Computed values

| Crystal | Space group | Case | Method | Remark | Result |
|---|---|---|---|---|---|
| EuO4V | - | (001) slab, ~11 Å thick | r2SCAN | - | valence band maximum below the vacuum level 7.29 eV |
| Al5Cr2V2 | Immm | - | LDA | - | calculated band gap 0.00 eV |
| Cd3HgTe4(11-20) | P3m1 | 11.5 Å thin film | PBEsol | - | electron affinity χ 4.06 eV |
| cubic Laves phase Cr2Ti | - | point defect Y_{Ti}, substituted fraction x = 1/8 | optB88-vdW | - | average DOS within approximately ±0.4 eV of the Fermi level 0.825 states/eV per atom |
| GePt3Si3Ti | Pm | point defect Ge_{Si}^0 (next to 5 Pt, 2 Si and 1 Ti), 32-atom supercell, referenced to the pure elements | r2SCAN | - | formation energy 0.45 eV |
| CdIn2O4 | I41/amd | - | HSE06 | - | calculated widest band gap in the vicinity of the Fermi level 2.547 eV; calculated ε(lowest unoccupied) − ε(highest occupied) 2.547 eV |
| Pb5S2SnTe4 | Pm | point defect Pb_{Te}^0 (site 3 of 4), 24-atom supercell, referenced to the pure elements | MS-B86bl | doubtful: it includes the strain energy of another functional's geometry | formation energy 2.30 eV |
| Bi2CuTi4 | I4/mcm | - | PET-MAD-S 1.6 (machine-learned potential) | - | E_f -0.20 eV per atom |
| ZrTi2Sn2S10 | C2/m | sheet, 2 layers | r²SCAN+D3(BJ) | - | hole eff. mass (directional harmonic avg.) 0.384 m₀ |
| Sc5MnCu4 | P4/mmm | (110) surface, 6.7 Å film | SevenNet-0 (machine-learned potential) | - | surface formation energy 1.11 J/m2 |
| La2Zn5Sn | P21/m | Ba substituting for La (15-fold site), 1 in 8 | optPBE-vdW | - | average DOS within approximately ±0.4 eV of the Fermi level 0.519 states/eV per atom |
| Sr2Sn | Pnma | (001) surface, 20.0 Å film | HSE06 | - | calculated band gap 0.41 eV |
| Co3Nb | P3m1 | point defect Vac_{Co}^0 (site 5 of 5), periodic cell with 36 atoms | PBEsol | not the ground state | average DOS within approximately ±0.4 eV of the Fermi level 1.384 states/eV per atom; degree of spin polarisation around E_F -13.69 %; net spin magnetization integrated over the cell 8.974 μB; maximum spin magnetic moment on a single atom 1.093 μB |
| CCsNSe(100) | Pnma | 12.1 Å thin film | HSE06 | - | electron affinity χ 1.30 eV |
| GeSi3VW | Amm2 | point defect Fe_{W}, substituted fraction x = 1/6 | r2SCAN | - | average DOS within approximately ±0.4 eV of the Fermi level 0.316 states/eV per atom |
| Ge4Si | Cm | point defect Vac_{Ge}^0 (site 5 of 8), Ge-rich limit, 50-atom supercell | r²SCAN+SOC | doubtful: it includes the strain energy of another functional's geometry | formation energy 3.27 eV |